First-principles data

Q: What does ωB97X-D3(BJ) give for gaseous Ga(tBu)3⁺ (doublet, cation of: tris(tert-butyl)gallium)?
A: The minimum center–ligand bond length r(Ga–C) is 1.984 Å, the maximum Ga–C distance (central atom to ligand) is 2.364 Å, the narrowest C–Ga–C angle is 110 deg and the widest C–Ga–C angle is 140 deg.

Q: What does ωB97X-D3(BJ) give for gaseous GaMe2(vinyl)⁺ (doublet, cation of: dimethyl(vinyl)gallium)?
A: The minimum center–ligand bond length r(Ga–C) is 1.902 Å, the maximum Ga–C distance (central atom to ligand) is 2.336 Å, the narrowest C–Ga–C angle is 102 deg and the widest C–Ga–C angle is 156 deg.

Task: estimate the ωB97X-D3(BJ) result for gaseous GaMe2(vinyl) (name: dimethyl(vinyl)gallium).
Answer: minimum center–ligand bond length r(Ga–C) 1.959 Å, maximum Ga–C distance (central atom to ligand) 1.970 Å, narrowest C–Ga–C angle 119 deg and widest C–Ga–C angle 121 deg

Task: estimate the ωB97X-D3(BJ) result for gaseous GaMe3(NH3)⁻ (doublet, in loosely held pieces, anion of: amminetrimethylgallium) (remark: the ion is at best metastable).
Answer: shortest Ga–C distance 2.041 Å and Ga–N distance 4.355 Å

Q: What does ωB97X-D3(BJ) give for gaseous GaMe2Cl⁺ (doublet, cation of: chlorodimethylgallium)?
A: The minimum center–ligand bond length r(Ga–C) is 1.934 Å, the maximum Ga–C distance (central atom to ligand) is 2.289 Å, the Ga–Cl distance is 2.065 Å, the θ(C–Ga–C) is 106 deg, the θ<sub>min</sub>(C–Ga–Cl) is 102 deg and the maximum C-Ga-Cl angle is 152 deg.

Q: What does ωB97X-D3(BJ) give for gaseous Ga(EtCp)Me⁺ (singlet, cation of: (ethylcyclopentadienyl)(methyl)gallium)?
A: The minimum center–ligand bond length r(Ga–C) is 1.923 Å, the maximum Ga–C distance (central atom to ligand) is 2.172 Å and the C-Ga-EtCp angle is 179 degrees.

Q: What does ωB97X-D3(BJ) give for gaseous GaMe(CF3) (name: methyl(trifluoromethyl)gallium)?
A: The minimum center–ligand bond length r(Ga–C) is 1.982 Å, the maximum Ga–C distance (central atom to ligand) is 2.069 Å and the θ(C–Ga–C) is 113 deg.

Task: estimate the ωB97X-D3(BJ) result for gaseous GaMe2(OAc)⁻ (doublet, rearranged, anion of: (acetato)dimethylgallium) (remark: the ion is at best metastable).
Answer: shortest Ga–C distance 2.014 Å and shortest Ga–O distance 1.960 Å

Task: estimate the PBE0-D3(BJ) result for gaseous GaMe2(OH).
Answer: minimum Ga-C distance from the central atom to a ligand 1.944 Å, longest gallium-carbon distance from centre to ligand 1.954 Å, distance from the central Ga to the ligand O atom 1.796 Å, intrinsic atomic orbital charge on the central Ga 1.06 e and net Bader charge on the Ga center 1.47 e

Q: What does ωB97X-D3(BJ) give for gaseous Ga(C5Me5)⁺ (doublet, cation of: (pentamethylcyclopentadienyl)gallium) (remark: a structure keeps a stray imaginary mode)?
A: The minimum center–ligand bond length r(Ga–C) is 2.685 Å and the maximum Ga–C distance (central atom to ligand) is 2.709 Å.